First-principles data

PBE0-D3(BJ)//ωB97X-D3(BJ) run on reaction GaHFCl(g) + e⁻ → GaHCl⁻(g) + F(g) (remark: not checked against measurements) finished: thermodynamic energy threshold E_thr at 0 K = 3.39 eV
r²SCAN-D4//ωB97X-D3(BJ) run on reaction InH3(CO)(g) + e⁻ → InH2(CO)⁻(g) + H(g) (remark: not checked against measurements) finished: thermodynamic energy threshold E_thr at 0 K = 1.41 eV
PBE0-D3(BJ)//ωB97X-D3(BJ) run on appearance of O⁺ from gaseous RuOBr3 under electron impact (co-products: RuBr3 + 2 e⁻) (remark: not checked against measurements) finished: thermodynamic energy threshold E_thr at 0 K = 17.92 eV
r²SCAN-D4//ωB97X-D3(BJ) run on gas-phase dissociative electron attachment e⁻ + GaMe2(GeH3) → GaMe2⁻ + GeH3 (remark: not checked against measurements) finished: thermodynamic energy threshold E_thr at 0 K = 1.89 eV
CCSD(T)//ωB97X-D3(BJ) run on reaction BeF2(g) + e⁻ → BeF⁻(g) + F(g) (remark: not checked against measurements) finished: thermodynamic energy threshold E_thr at 0 K = 6.17 eV
ωB97M-V//ωB97X-D3(BJ) run on gas-phase dissociative electron attachment e⁻ + InMe3(OH2) → InMe2(OH2) + CH3⁻ (remark: not checked against measurements) finished: thermodynamic energy threshold E_thr at 0 K = 2.78 eV
PBE0-D3(BJ)//ωB97X-D3(BJ) run on dissociative electron attachment to gas-phase GeCl3(OCH2CF3) producing GeCl3⁻ and OCH2CF3 (remark: not checked against measurements) finished: thermodynamic energy threshold E_thr at 0 K = -0.33 eV
B2GP-PLYP-D3(BJ)//ωB97X-D3(BJ) run on the gas-phase ion-pair formation e⁻ + BO(OH) → B(OH)⁺ + O⁻ + e⁻ (remark: not checked against measurements) finished: thermodynamic energy threshold E_thr at 0 K = 15.88 eV
r²SCAN-D4//ωB97X-D3(BJ) run on reaction CHI(g) + e⁻ → CH⁻(g) + I(g) (remark: not checked against measurements; a ground state's spin is unsure) finished: thermodynamic energy threshold E_thr at 0 K = 1.31 eV
ωB97M-V//ωB97X-D3(BJ) run on gas-phase ion-pair formation e⁻ + EtCOOH → CH3CH2CO2⁺ (rearranged) + H⁻ + e⁻, parent molecule: propionic acid (remark: not checked against measurements) finished: thermodynamic energy threshold E_thr at 0 K = 10.85 eV
r²SCAN-D4//ωB97X-D3(BJ) run on Br⁻ + SO⁺ ion-pair channel of gas-phase SOBr under electron impact (remark: not checked against measurements) finished: thermodynamic energy threshold E_thr at 0 K = 9.22 eV
r²SCAN-D4//ωB97X-D3(BJ) run on gas-phase dissociative electron attachment e⁻ + MoO(OMe) → MoO⁻ + OCH3 (remark: not checked against measurements; a ground state's spin is unsure) finished: thermodynamic energy threshold E_thr at 0 K = 3.48 eV
PBE0-D3(BJ)//ωB97X-D3(BJ) run on the gas-phase ion-pair formation e⁻ + Ni(CO)3(CNMe) → Ni(CO)3⁺ + CNMe⁻ (as loosely held pieces) + e⁻, CNMe: methyl isocyanide (remark: not checked against measurements; the double hybrid and the other functionals disagree) finished: thermodynamic energy threshold E_thr at 0 K = 9.43 eV
B2GP-PLYP-D3(BJ)//ωB97X-D3(BJ) run on electron-induced cleavage of a free VCl3(NCO) molecule into neutral VCl3, the NCO⁺ fragment ion and 2 outgoing electrons (remark: not checked against measurements) finished: thermodynamic energy threshold E_thr at 0 K = 15.34 eV
ωB97M-V//ωB97X-D3(BJ) run on the gas-phase dissociative electron attachment e⁻ + SiMe3(nBu) → SiMe2(nBu)⁻ + CH3 (remark: not checked against measurements) finished: thermodynamic energy threshold E_thr at 0 K = 3.03 eV
B2GP-PLYP-D3(BJ)//ωB97X-D3(BJ) run on the gas-phase dissociative ionization e⁻ + RuMe4 → RuMe3⁺ + CH3 + 2 e⁻ (remark: not checked against measurements) finished: thermodynamic energy threshold E_thr at 0 K = 10.03 eV